Calculations on HfTi2Cr2N5 (space group R3m) (+0.8% biaxial strain in the (0001) plane) with hybrid DFT (HSE06) yield a total magnetic moment per atom of 0.53 μB per atom.

With TPSS, we obtain for IrRh2Pt12 (space group I4/m) (at 20 GPa) (remark: doubtful) a refractive index at a wavelength of 589 nm of 2.110.

Calculations on TeAsCl (space group P3m1) with HSE06+D3 yield a calculated Eg (direct) of 1.833 eV, a G_VRH of 16.87 GPa, a VRH Young's modulus of 41.38 GPa, an elastic stiffness coefficient c11 of 81.73 GPa, an elastic stiffness coefficient c12 of 17.84 GPa and an elastic stiffness coefficient c13 of 10.05 GPa.

With r²SCANh, we obtain for InAl3Sb2As2 (space group R3m) (-2.25% biaxial strain in the (0001) plane, other dimensions held) a calculated Eg (direct) of 0.671 eV.

Calculations on RbK3I4 (space group Cmmm) with DFT (PBEsol) yield an effective mass of electrons of 0.32 m_e.

Calculations on Zr2WSi2 (space group P4/mbm) (+1.6% biaxial strain in the (001) plane) with DFT (PBEsol) yield a R at 589 nm of 49.14 %, a refractive index at a wavelength of 589 nm of 3.531, an absorption index k at 589 nm of 2.691, a refractive index at a wavelength of 193 nm of 2.246 and an absorption index k at 193 nm of 2.567.

With DFT (PBEsol), we obtain for Al3Co (space group Immm) a DOS near EF (about ±0.2 eV) of 0.366 states/eV per atom and an average Fermi velocity of 6.507 10⁵ m/s.

Calculations on Co2Cu4Al (space group R3m) with PET-OMat-S (machine-learned potential) yield a lowest optical phonon frequency at Γ (imaginary shown as negative) of 53.54 cm-1.

Calculations on RuAgCu2 (space group P2/m) with optB86b-vdW yield a heat of formation of 0.33 eV per atom.

Calculations on HfCrN (space group P4/nmm) (+1% uniaxial strain along [001]) with DFT (PBEsol) yield a calculated Eg of 0.00 eV.

With DFT (PBEsol), we obtain for AgSbTe (space group Pnma) (remark: without LO-TO splitting) a highest Γ-point phonon frequency of 179 cm-1.

With HSE06+D3(BJ), we obtain for C16H14IN3S2 (space group P1) a calculated Eg (direct) of 3.796 eV.

Calculations on simple cubic BaBiO3 (at 4 GPa) with DFT (r2SCAN) yield a R at 589 nm of 0.381 %, a refractive index at a wavelength of 589 nm of 1.095, an absorption index k at 589 nm of 0.087, a refractive index at a wavelength of 193 nm of 2.313 and an absorption index k at 193 nm of 0.831.

With DFT (PBEsol), we obtain for Mn2RuGa (space group P4/mmm) (on the lattice of Mn2FeGa) a M_orb for the most magnetic atomic species of 0.035 μ_B.

Calculations on Nb3Ag2 (space group P6_3/mmc) with DFT (LDA) (remark: doubtful: it includes the strain energy of another functional's geometry) yield a heat of formation of 0.81 eV per atom.

Calculations on La4RhCu3 (space group Pmm2) with DFT (r2SCAN) yield a lowest optical phonon frequency at Γ (imaginary shown as negative) of 29.37 cm-1.

With PET-OMat-S (machine-learned potential), we obtain for Sr3SiH2 (space group Cmcm) a volume per atom of 25.5 A^3/atom.

With DFT (PBEsol), we obtain for Co2Ni2GeSi (space group P4mm) (on the lattice of Pt2Ni2GeSi) a total magnetic moment per atom of 0.24 μB per atom.

With DFT (r2SCAN), we obtain for SrAuSe2 (space group C2/m) (remark: doubtful: the cells may differ in a second way, such as a distortion that only some of them made, so their differences needn't come from the stated change) a mass density of 6.710 g/cc, a mean nearest-neighbour (NN) spacing of 2.626 Å, an a-axis lattice constant of 7.078 Å, a b-axis lattice constant of 4.659 Å, a cell parameter along the c axis of 6.757 Å and a conventional unit cell angle β of 100.6 deg.

With rMS-RPBEl, we obtain for ZnSnCl6 (space group R-3) a volume per atom of 25.5 A^3/atom.

With r²SCAN+rVV10, we obtain for MoPt2Se5Te (space group Cm) a mean Mo-site bond distance (CN = 8) of 2.715 Å.

Calculations on CrRh2S4 (space group Fd-3m) with DFT (r2SCAN) yield a largest on-site spin moment of 2.985 μ_B.

Calculations on Ir3Ge7-type Mo3Sb7 (-1% uniaxial strain along [001]) with DFT (LDA) yield a calculated Eg of 0.00 eV.

Calculations on Si3Sb4 (space group P-43m) with SCAN yield a heat of formation of 0.25 eV per atom.

Calculations on Sc2CuAl3 (space group P3m1) with r²SCAN+D3(BJ)-ATM yield a heat of formation of -0.46 eV per atom.

Calculations on NbGe7C8 (space group P3m1) with hybrid DFT (HSE06) yield a calculated Eg of 0.00 eV.

Calculations on BeCd5Te6 (space group P3m1) (+2.4% biaxial strain in the (11-20) plane, other dimensions held) with PET-MAD-S 1.6 (machine-learned potential) yield an E(ε) − E(0) of 10.57 meV per atom and a mean in-plane normal stress in the tension-positive convention of 2.007 GPa.

Calculations on Ba4Hf3O10 (space group I4/mmm) (-1% uniaxial strain along [001]) with DFT (r2SCAN) (remark: doubtful) yield a hole effective mass (harmonic mean over directions) of 1.470 m_e.

Calculations on VTi2S2Se4 (space group P3m1) (on the lattice of TaTi2S2Se4) with HSE06+D3(BJ) yield a total magnetic moment per atom of 0.11 μB per atom.

With DD-r²SCANH, we obtain for BaFe2P4O14 (space group C2/c) (remark: not the ground state) a total magnetic moment per atom of 0.48 μB per atom.

Calculations on HMnOF (space group Cmc2_1) with PBEsol+DMFT yield a calculated Eg of 4.89 eV.

With SG4, we obtain for Ru4ZnGa5 (space group P4/mmm) a heat of formation of -0.28 eV per atom.